Computed values

We ran vdW-DF-C09 on WVSe2Te2 [P-6m2] and found that its mean density of states in a window of roughly ±0.4 eV centred on E_F is 0.308 states/eV per atom, its spin polarization ratio near the Fermi energy is -26.94 % and its maximum site-projected spin moment is 1.081 μ_B.